We ran optB88-vdW//rev-vdW-DF2 on N2O* dissociation to N2* + O* on Cl/Mo(110) with 8.9 Cl atoms/nm² (surface cell area 1.12 nm²) (remark: the same calculation in rev-vdW-DF2 missed its lab check on clean surfaces' barriers; the layer rearranges into a higher form than its reference, and a lower one may exist; the barrier may be far too high, as the path may not begin at the reactant's lowest pose) and found that its reverse activation energy relative to the separately adsorbed products is 3.36 eV.

When the reaction H2* → 2 H* on Si-terminated tetragonal WSi2(112) precovered with 9.6 N per nm² (surface cell area 1.24 nm²) is calculated with RPBE//rev-vdW-DF2 (remark: the surface itself rearranges; the layer has a lower arrangement that the search missed; counts from the reactant's rearranged layer; the top may be too high, as its layer is in a higher form than the reactant's; may include a further rebuilding of the surface), the reverse activation energy relative to the separately adsorbed products is 4.05 eV.

We ran r2SCAN+rVV10//rev-vdW-DF2 on bond cleavage in CH3CH2I* to yield CH2CH2I* and H* on Ru(0001) with an acetylacetonate adlayer of 2.5 ligands nm⁻² (1.59 nm² cell, acac: acetylacetonate) (remark: the same calculation in rev-vdW-DF2 missed its lab check on clean surfaces' barriers; an adsorbed state may be short-lived; the barrier may be too high, as the path starts above the reactants' lowest state) and found that its reverse activation energy relative to the separately adsorbed products is 1.15 eV.

When the cleavage of SiH2Cl2* into SiHCl2* and H* on the (111) face of Ni/Si-terminated NiSi predosed with 1.9 Me-amd per square nanometre (1.54 nm² cell, Me-amd: N,N'-dimethylacetamidinate) is calculated with rev-vdW-DF2 (remark: this method missed its lab check on clean surfaces' barriers; the layer rearranges into a higher form than its reference, and a lower one may exist; the barrier may be too high, as the path starts above the reactants' lowest state; the search may have missed a lower arrangement of the layer; the saddle is mainly another motion than the bond's breaking), the reverse activation energy relative to the separately adsorbed products is 1.59 eV.

When the reaction Ir(MeCp)(cod)* → Ir(cyclo[CCH2CH2CHCHCH2CH2CH])(MeCp)* + H* on Ir(111) precovered with 5.0 O per nm² (1.61 nm² cell, cod: 1,5-cyclooctadiene) is calculated with rev-vdW-DF2 (remark: this method missed its lab check on clean surfaces' barriers; an adsorbate's ring lies on the surface, and has nearly left its metal), the reverse activation energy relative to the separately adsorbed products is 2.60 eV.

We ran rev-vdW-DF2 on MoCl(ads) → Mo(ads) + Cl(ads) on Mo3Si(110) (Si termination) with 5.9 Si nm⁻² preadsorbed (surface cell area 1.35 nm²) (remark: this method missed its lab check on clean surfaces' barriers; the surface itself rearranges; the products may have a lower form, or attract; the top lies below the separated reactants or products) and found that its reverse activation energy relative to the separately adsorbed products is -0.14 eV.